Task: estimate the r²SCAN+rVV10 result for a free-standing Hf0.5Zr0.5O2 slab (parent phase: polar orthorhombic Pca21, orientation: (111), cation layers: 5) (polar axis along c, alternating Hf and Zr planes, 4 H2O adsorbed on each surface and 1 H⁺ transferred from the positive to the negative surface per 45 Å² cell) (remark: not checked against measurements; some molecules are loosely bound and turn easily; sensitive to the arrangement of H; the k-mesh can miss a band edge).
Answer: depth of the bulk conduction band minimum below the vacuum level of the positive polar face 1.70 eV